DFT results

At the harmonic transition-state theory on rev-vdW-DF2 level, the reaction Al(CH3)3* + RuF5* → Al(CH3)3F* + RuF4* on Al/Ru-terminated RuAl(110) (remark: this method missed its lab check on barriers; a bond is so stretched that an adsorbate may be little more than its pieces; only an estimate, as no saddle converged) shows a log10 of the site-normalized backward rate constant in s⁻¹ at unit coverages, 300 °C of -3.5.